Computed values

| compound | space group | case | method | result | measured |
|---|---|---|---|---|---|
| SrMg4Sn2(301) slab | No. 136 | - | DFT (r2SCAN) | WF 3.40 eV | - |
| HoAu2Zn9(312) slab | No. 141 | - | DFT (r2SCAN) | surface formation energy 1.17 J/m² | - |
| KAg2AsSe4 | I-42m | - | r2SCAN+rVV10 | heat of formation -0.40 eV/atom | - |
| Rh2Zn3Sn2(10-13) slab | No. 194 | - | DFT (r2SCAN) | surface formation energy 1.05 J/m² | - |
| Sc4Au3Al | No. 166 | - | r2SCAN+rVV10 | magnetic moment per atom 0.00 Bohr magnetons per atom | - |
| Zr2NiAs | P21/m | (100) surface, no spin | DFT (r2SCAN) | surface formation energy 1.78 J/m² | - |
| KTaO3 | No. 221 | - | DFT (LDA) | bulk modulus 218 GPa | bulk modulus = 235 GPa (cubic perovskite, adiabatic) |
| PbPtS | No. 198 | - | G0W0 with spin-orbit coupling | calculated electronic band gap 0.33 eV | - |
| CaMnI4 | No. 12 | - | r2SCAN+rVV10 | bulk modulus 16 GPa | - |
| BaCu9Sn4 | No. 140 | - | DFT (r2SCAN) | bulk modulus 100 GPa | - |
| K2S3 | No. 36 | - | hybrid DFT (HSE06) | calculated Eg (direct) 2.42 eV | - |
| Li2BaTe2(01-12) slab | No. 164 | - | DFT (r2SCAN) | surface formation energy 0.31 J/m² | - |